DFT results

Compound & System & Theory & Remark & ⁷¹Ga quadrupole coupling constant (C_Q) [MHz] \\
\hline
low-density a-InGaZnO$_{4}$ model with ρ = 5.53 g·cm⁻³ & Ga atom (bonded to 4 O at 1.83 to 1.86 Å), quenched structure 3, no defects & r2SCAN with semicore states & such values missed their lab check; a learned potential made the glass & 17.6 \\